First-principles data

orthorhombic Th₂Tc₂FeCoSi₄ in Ibam by r²SCAN -> shear modulus 66 GPa, Young's modulus 173 GPa
MnV2F12 in R-3 by r2SCAN+U+rVV10 -> bulk modulus 23 GPa
trigonal Ni₉BC₄N in P3m1, (0001) surface by r²SCAN (remark: perhaps lowered by a distortion) -> surface energy 0.06 J/m²
trigonal In₂AsTe in P3̄m1 by r2SCAN+rVV10 -> calculated band gap 0.50 eV
cadmoselite (CdSe) by r2SCAN+rVV10 -> formation energy -0.73 eV per atom; vs experimental value: formation enthalpy -144.8 kJ/mol
trigonal CaRhTeO₆ in P312 by r²SCAN -> bulk modulus 112 GPa
monoclinic Nd(HF)(BF₄)₂F in P2₁/m by r²SCAN (remark: 4f moments left out) -> magnetic moment 0.00 μB per atom
orthorhombic strontium scandium tin selenide SrSc₂Sn₂Se in Pmmn by r2SCAN+rVV10 -> formation energy -1.21 eV per atom
orthorhombic lithium beryllium sulfide Li₂BeS₂ in Ibam by r²SCAN -> magnetic moment 0.00 μB per atom
Y7Ni8AlF40 in P2 by r2SCAN+U -> calculated band gap 4.97 eV
tetragonal cerium copper oxide Ce₉Cu₂O₂₀ in I4₁/a by r2SCAN+U (remark: the magnetic order is undecided) -> largest atomic moment 0.61 μB, magnetisation 0.00 T, lead of parallel spins over the best other order -1 meV per magnetic atom
monoclinic Ag₁₆Cd₈RuSi₇Se₂₄S₈ in Cm by HSEsol -> calculated band gap with spin-orbit coupling 1.16 eV, density 5.47 g/cm³, energy above competing phases 69 meV/atom
triclinic Hf₂₆O₄₉Se₃ in P1 by r²SCAN -> density 9.94 g/cm³, energy above competing phases 43 meV/atom, cohesive energy 7.63 eV/atom
orthorhombic sodium oxide NaO₃ in Pcca by r2SCAN+rVV10 -> formation energy -0.64 eV per atom
monoclinic AlPaBr₆Cl₂ in C2, selenium replacing bromine by r2SCAN+rVV10, against HSE06's band edges (remark: relaxed again to a volume 11% smaller than its try's) -> defect's donor level, below the conduction-band bottom 1.94 eV, defect's acceptor level, above the valence-band top 1.76 eV, defect's deepest level, from the nearer band edge 1.38 eV, defect's classical barrier to capture 0.47 eV
orthorhombic LuP₂O₂N₃ in Pnma by HSE06 -> calculated band gap 4.88 eV